We ran r2SCAN on HfZrO4 [P21, No. 4] and found that its electronic permittivity is 4.87, its ionic permittivity is 18.8, its refractive index is 2.21, its birefringence is 0.059, its reflectance below the gap is 0.142 and its electronic polarisability is 9.09 Å³ per formula unit.
When SnMoF6 [C2/m, No. 12] is calculated with r2SCAN+U and HSE06 (remark: has imaginary modes), the electronic permittivity is 2.58, the ionic permittivity is 14.7, the refractive index is 1.60, the birefringence is 0.017, the reflectance below the gap is 0.054 and the electronic polarisability is 12.3 Å³ per formula unit.
We ran HSE06 on HfNb3O6 [R-3, No. 148] and found that its electronic permittivity is 5.66, its refractive index is 2.38, its birefringence is 0.055, its reflectance below the gap is 0.167 and its electronic polarisability is 20.3 Å³ per formula unit.
When LiO2 [Pbca, No. 61] is calculated with r2SCAN and HSE06, the electronic permittivity is 2.50, the ionic permittivity is 10.8, the refractive index is 1.58, the birefringence is 0.135, the reflectance below the gap is 0.051 and the electronic polarisability is 2.28 Å³ per formula unit.
Experiment gives SrAl2O4 (P21) a refractive index of 1.663 (at 589 nm, greatest principal value). When SrAl2O4 [P6122] is calculated with HSE06, the electronic permittivity is 2.69, the refractive index is 1.64, the birefringence is 0.004, the reflectance below the gap is 0.059 and the electronic polarisability is 8.23 Å³ per formula unit.
We ran r2SCAN and r2SCAN+rVV10 on Ga2TeSe2 [I41md, No. 109] and found that its electronic permittivity is 6.44, its ionic permittivity is 2.49, its refractive index is 2.54, its birefringence is 0.094, its reflectance below the gap is 0.189 and its electronic polarisability is 21.8 Å³ per formula unit.
When Rb7Au5O2 [Immm] is calculated with HSE06, the electronic permittivity is 4.20, the refractive index is 2.05, the birefringence is 0.086, the reflectance below the gap is 0.119 and the electronic polarisability is 54.1 Å³ per formula unit.
We ran r2SCAN+rVV10 and HSE06 on CuZn(OH)3Cl [P21/m] and found that its electronic permittivity is 3.02, its ionic permittivity is 3.81, its refractive index is 1.74, its birefringence is 0.042, its reflectance below the gap is 0.073 and its electronic polarisability is 9.40 Å³ per formula unit.
We ran r2SCAN on AgP2 [P21/c, No. 14] and found that its electronic permittivity is 12.6, its ionic permittivity is 0.92, its refractive index is 3.55, its birefringence is 0.235, its reflectance below the gap is 0.314 and its electronic polarisability is 10.8 Å³ per formula unit.
We ran r2SCAN+U and HSE06 on MnSeO3 [P21/c, No. 14] and found that its electronic permittivity is 3.32, its ionic permittivity is 5.59, its refractive index is 1.82, its birefringence is 0.058, its reflectance below the gap is 0.085 and its electronic polarisability is 7.54 Å³ per formula unit.
We ran r2SCAN on Na3Sn2ClF6 [R-3c, No. 167] and found that its electronic permittivity is 2.86, its ionic permittivity is 8.06, its refractive index is 1.69, its birefringence is 0.186, its reflectance below the gap is 0.066 and its electronic polarisability is 18.6 Å³ per formula unit.
When ZnAl2Te3Se [P1] is calculated with HSE06, the electronic permittivity is 6.81, the refractive index is 2.61, the birefringence is 0.040, the reflectance below the gap is 0.199 and the electronic polarisability is 31.7 Å³ per formula unit.
As measured, Cs2CoCl4 (Pnma) has a refractive index of 1.579 (middle principal value). We ran r2SCAN+U+rVV10 and HSE06 on Cs2CoCl4 [Pnma] and found that its electronic permittivity is 2.65, its ionic permittivity is 3.75, its refractive index is 1.63, its birefringence is 0.014, its reflectance below the gap is 0.057 and its electronic polarisability is 19.0 Å³ per formula unit.
We ran HSE06 on Ca2MgTeO6 [C2/m, No. 12] and found that its electronic permittivity is 3.32, its refractive index is 1.82, its birefringence is 0.019, its reflectance below the gap is 0.085 and its electronic polarisability is 12.2 Å³ per formula unit.
When Rb2NaMoF6 [Fm-3m, No. 225] is calculated with r2SCAN+U and HSE06, the electronic permittivity is 2.15, the ionic permittivity is 4.16, the refractive index is 1.47, the birefringence is 0.000, the reflectance below the gap is 0.036 and the electronic polarisability is 10.6 Å³ per formula unit.
We ran r2SCAN and r2SCAN+rVV10 on ZrTiS6 [Pm, No. 6] and found that its electronic permittivity is 8.22, its ionic permittivity is 3.69, its refractive index is 2.87, its birefringence is 0.784, its reflectance below the gap is 0.233 and its electronic polarisability is 26.7 Å³ per formula unit.